DFT results

formula	system	functional	remark	initial-state contribution to the mean oxygen 1s binding-energy shift from the same atoms in the absence of the defect [eV]
a-InGaZnO4 obtained at a quenching rate of 3 K ps⁻¹	10 O atoms (those within 4 Å of the defect) at an O vacancy (charge +2; the missing O was bonded to 1 In, 1 Ga and 1 Zn; nearest metals Zn at 2.2 Å, Ga at 2.5 Å, In at 2.7 Å, Ga at 3.2 Å and In at 3.4 Å)	r²SCAN	not checked against measurements; a learned potential made the glass; without the cell's charged background, about 0.2 eV higher per unit of positive charge	0.36